{"compound": "Hf3Te5Se", "space_group": "#146", "method": "optB88-vdW", "N(E) within ~0.2 eV of E_F [states/eV per atom]": 0.158, "Voigt–Reuss–Hill shear modulus [GPa]": 19.12, "Young's modulus (Voigt–Reuss–Hill average) [GPa]": 46.94, "C11 [GPa]": 88.18, "C12 [GPa]": 18.39, "C13 [GPa]": 10.44}
{"compound": "ordered Cu3Sn0.5Ge0.5", "space_group": "#187", "method": "r2SCAN+SOC", "N(E) within ~0.2 eV of E_F [states/eV per atom]": 0.261}
{"compound": "rock-salt HfN", "space_group": "Fm-3m", "system": "+2.4% uniaxial strain along [111], other dimensions held", "method": "PBEsol+SOC", "N(E) within ~0.2 eV of E_F [states/eV per atom]": 0.302, "mean Fermi speed [10⁵ m/s]": 10.64, "elastic strain energy [meV atom⁻¹]": 8.944, "uniaxial stress (tension positive) [GPa]": 10.18}
{"compound": "BaTeSe2", "space_group": "#99", "system": "biaxial ε_∥ = +2%, (001) plane", "method": "DFT-r2SCAN", "remark": "doubtful: the k-points may have missed a band edge, or a crossing of bands", "N(E) within ~0.2 eV of E_F [states/eV per atom]": 0.054}